First-principles data

At the SevenNet-0 (machine-learned potential) level, LaPd2Ge2 [I4/mmm] (+3% uniaxial strain along [100], other dimensions held) shows a strain energy E_s of 7.383 meV per atom and a uniaxial stress (tension positive) of 3.776 GPa.